Computed values

## a-InGaZnO (In:Ga:Zn = 5:1:3), In atom (neighbours O at 2.05, 2.16, 2.18, 2.29 and 2.38 Å; nearest metal Zn at 3.13 Å; 2.13 Å from the defect) at an O vacancy (charge +1; the missing O was bonded to 4 In; nearest metals In at 1.9 Å, In at 2.1 Å, In at 2.1 Å, In at 2.5 Å and Zn at 3.2 Å)
HSE06 on r2SCAN geometries results
remark: a learned potential made the glass; the structure isn't a minimum in HSE06; it may ionize in a larger cell; this form is never the stable one in HSE06
s-channel spin population in the atom's projector augmented-wave sphere: 0.036 electrons
p-projected spin density integrated over the atomic PAW sphere: 0.019 electrons
atomic d spin population ρd within the PAW radius: 0.006 electrons

## non-crystalline In-Zn oxide of metal composition In:Zn = 1:5, In atom (neighbours O at 2.09, 2.13, 2.16, 2.19 and 2.24 Å; nearest metal Zn at 2.97 Å; 3.26 Å from the defect) at interstitial H (charge 0; as H on metal; nearest metals Zn at 1.6 Å, Zn at 1.8 Å, In at 2.7 Å, Zn at 2.9 Å and Zn at 2.9 Å)
HSE06 on r2SCAN geometries results
remark: a learned potential made the glass; the structure isn't a minimum in HSE06; this form is never the stable one in HSE06
s-channel spin population in the atom's projector augmented-wave sphere: -0.002 electrons
p-projected spin density integrated over the atomic PAW sphere: -0.002 electrons
atomic d spin population ρd within the PAW radius: 0.000 electrons

## InGaZnO4 (amorphous, low density, 4.75 g/cm³), O atom (neighbours Zn at 1.93 Å (which has 4 O), In at 2.02 Å (4 O), In at 2.19 Å (5 O); 3.36 Å from the defect) at an O vacancy (charge +1; the missing O was bonded to 2 In and 1 Ga; nearest metals Ga at 1.8 Å, In at 2.1 Å, Zn at 3.3 Å, In at 3.5 Å and In at 3.7 Å)
LAK on r2SCAN geometries results
remark: a learned potential made the glass; this form is never the stable one in HSE06
s-channel spin population in the atom's projector augmented-wave sphere: 0.003 electrons
p-projected spin density integrated over the atomic PAW sphere: 0.063 electrons

## non-crystalline In-Zn oxide of metal composition In:Zn = 1:1, H atom (neighbours In at 1.83 Å (which has 4 O), In at 2.12 Å (5 O); nearest O at 2.71 and 2.72 Å) at an O vacancy holding two H (charge +1; as two H on metals; the missing O was bonded to 2 In and 1 Zn; nearest metals Zn at 1.8 Å, In at 2.1 Å, In at 2.2 Å, In at 3.2 Å and In at 3.4 Å)
LAK on r2SCAN geometries results
remark: a learned potential made the glass; the structure isn't a minimum in HSE06; this form is never the stable one in HSE06
s-channel spin population in the atom's projector augmented-wave sphere: 0.023 electrons

## amorphous In-Ga-Zn oxide (In:Ga:Zn = 1:1:4), O atom (neighbours Zn at 1.89 Å (which has 3 O), Zn at 1.95 Å (4 O), Zn at 1.99 Å (4 O), Zn at 2.19 Å (4 O); 2.89 Å from the defect) at an O vacancy holding one H (charge 0; as H on metal; the missing O was bonded to 4 Zn; nearest metals Zn at 1.5 Å, Zn at 2.3 Å, Zn at 2.9 Å, Zn at 3.1 Å and Zn at 3.2 Å)
HSE06 on r2SCAN geometries results
remark: a learned potential made the glass; it may ionize in a larger cell; this form is never the stable one in HSE06
s-channel spin population in the atom's projector augmented-wave sphere: 0.006 electrons
p-projected spin density integrated over the atomic PAW sphere: 0.036 electrons

## non-crystalline Ga-Zn oxide of metal composition Ga:Zn = 1:5, O atom (neighbours Ga at 1.84 Å (which has 3 O), Ga at 1.93 Å (5 O), Zn at 2.10 Å (4 O), Zn at 2.17 Å (4 O); 2.33 Å from the defect) at an O vacancy (charge +1; the missing O was bonded to 1 Ga and 3 Zn; nearest metals Ga at 1.7 Å, Zn at 1.9 Å, Zn at 2.5 Å, Zn at 2.7 Å and Ga at 3.2 Å)
LAK on r2SCAN geometries results
remark: a learned potential made the glass; this form is never the stable one in HSE06
s-channel spin population in the atom's projector augmented-wave sphere: 0.007 electrons
p-projected spin density integrated over the atomic PAW sphere: 0.069 electrons

## non-crystalline Ga-Zn oxide of metal composition Ga:Zn = 2:1, Ga atom (neighbours O at 1.86, 1.87, 1.87 and 1.89 Å; H at 1.95 Å; nearest metal Ga at 2.72 Å; 1.95 Å from the defect) at an O vacancy holding two H (charge +1; as two H on metals; the missing O was bonded to 2 Ga and 2 Zn; nearest metals Ga at 2.2 Å, Zn at 2.4 Å, Ga at 2.4 Å, Zn at 2.6 Å and Ga at 3.6 Å)
LAK on r2SCAN geometries results
remark: a learned potential made the glass; this form is never the stable one in HSE06
s-channel spin population in the atom's projector augmented-wave sphere: -0.009 electrons
p-projected spin density integrated over the atomic PAW sphere: -0.007 electrons
atomic d spin population ρd within the PAW radius: 0.014 electrons

## non-crystalline In-Ga oxide of metal composition In:Ga = 1:2, O atom (neighbours Ga at 1.94 Å (which has 5 O), Ga at 2.10 Å (6 O), In at 2.25 Å (5 O), In at 2.28 Å (3 O); 2.38 Å from the defect) at an O vacancy holding one H (charge 0; as H on metal; the missing O was bonded to 2 In and 1 Ga; nearest metals Ga at 1.8 Å, In at 2.2 Å, In at 2.3 Å, Ga at 3.0 Å and Ga at 3.4 Å)
HSE06 on r2SCAN geometries results
remark: a learned potential made the glass; this form is never the stable one in HSE06
s-channel spin population in the atom's projector augmented-wave sphere: 0.003 electrons
p-projected spin density integrated over the atomic PAW sphere: 0.043 electrons

## a-InGaZnO (In:Ga:Zn = 1:3:6), O atom (neighbours Zn at 1.99 Å (which has 4 O), In at 2.09 Å (5 O), Zn at 2.16 Å (4 O), Zn at 2.16 Å (5 O); 2.43 Å from the defect) at interstitial H (charge 0; as H on metal; nearest metals Zn at 1.7 Å, Zn at 1.7 Å, Ga at 2.5 Å, Zn at 2.9 Å and In at 3.4 Å)
r2SCAN results
remark: a learned potential made the glass; the structure isn't a minimum in HSE06; this form is never the stable one in HSE06
s-channel spin population in the atom's projector augmented-wave sphere: 0.004 electrons
p-projected spin density integrated over the atomic PAW sphere: 0.084 electrons

## a-InGaZnO (In:Ga:Zn = 1:4:1), O atom (neighbours Ga at 1.97 Å (which has 6 O), Ga at 2.00 Å (5 O), In at 2.11 Å (6 O), In at 2.30 Å (5 O); 3.09 Å from the defect) at an O vacancy (charge +1; the missing O was bonded to 1 In, 2 Ga and 1 Zn; nearest metals In at 2.1 Å, Ga at 2.4 Å, Zn at 2.6 Å, Ga at 2.8 Å and Zn at 3.2 Å)
HSE06 on r2SCAN geometries results
remark: a learned potential made the glass; this form is never the stable one in HSE06
s-channel spin population in the atom's projector augmented-wave sphere: 0.005 electrons
p-projected spin density integrated over the atomic PAW sphere: 0.036 electrons

## a-InGaZnO (In:Ga:Zn = 5:1:6), Zn atom (neighbours O at 1.97, 1.99, 2.00 and 2.01 Å; nearest metal Zn at 2.64 Å; 4.08 Å from the defect) at an O vacancy (charge +1; the missing O was bonded to 1 In and 3 Zn; nearest metals In at 1.6 Å, Zn at 2.0 Å, Zn at 2.2 Å, Zn at 2.6 Å and Zn at 3.0 Å)
r2SCAN results
remark: a learned potential made the glass; this form is never the stable one in HSE06
s-channel spin population in the atom's projector augmented-wave sphere: 0.002 electrons
p-projected spin density integrated over the atomic PAW sphere: 0.002 electrons
atomic d spin population ρd within the PAW radius: 0.002 electrons

## a-InGaZnO (In:Ga:Zn = 3:2:1), In atom (neighbours O at 2.15, 2.18, 2.24, 2.24, 2.24 and 2.27 Å; nearest metal Ga at 3.16 Å; 5.03 Å from the defect) at an O vacancy holding one H (charge 0; as H on metal; the missing O was bonded to 1 In, 2 Ga and 1 Zn; nearest metals In at 1.8 Å, Ga at 2.0 Å, Zn at 2.2 Å, Ga at 2.5 Å and Ga at 3.5 Å)
HSE06 on r2SCAN geometries results
remark: a learned potential made the glass; it may ionize in a larger cell; this form is never the stable one in HSE06
s-channel spin population in the atom's projector augmented-wave sphere: 0.003 electrons
p-projected spin density integrated over the atomic PAW sphere: 0.002 electrons
atomic d spin population ρd within the PAW radius: 0.001 electrons